1. CrMnCoSi in F-43m: SevenNet-0 (machine-learned potential) B_0 178 GPa